Si(110) with an overlayer of SiO₂, Si atom (bonded to 3 O at 1.63 to 1.64 Å and 1 Si at 2.38 Å; 1.4 Å from the defect's centre; 5.4 Å into the amorphous SiO2 from the interface) at an O vacancy (charge 0; 4.7 Å into the amorphous SiO2 from the interface) in a stack | HSE06 ΔSCF (remark: atoms' shifts narrowly missed their lab check; one small model of the interface; the frozen core made Si's shifts 12% too large in test molecules; includes this model's interface dipole) | Si 2p core-level shift relative to the mean binding energy inside defect-free Si: 3.14 eV